[RPBE//r2SCAN+rVV10] α-cristobalite SiO2(101) with 4.9 single silanols per nm², reaction Mg-O-H* + SiCl4 → Mg-O-SiCl3* + HCl (next cycle's ligand exchange; following O-H* + MgCp2 → O-Mg(C5H5)* + CpH and then O-Mg(C5H5)* + H2O → O-Mg(OH)* + CpH; the grafted Mg is bonded to two O and one OH of the surface), 1.63 nm² cell (remark: not checked against measurements; the starting surface has a lower form): adsorption energy before reaction (negative if bound) = -0.39 eV, reaction energy (from the separated reactants to the separated products) = -0.48 eV, reaction energy (from the separated reactants to the separated products, at the best site found) = -0.57 eV, reaction energy (from the separated reactants to the adsorbed products, before desorption) = -0.54 eV, desorption energy of the gaseous product = 0.06 eV